SnPO₄ (P2₁/c) | DFT (r2SCAN) | electron effective mass m* 1.60 m_e
C₆H₁₂O₂N₂ (P1̄) | r2SCAN+rVV10 | electron effective mass m* 1.20 m_e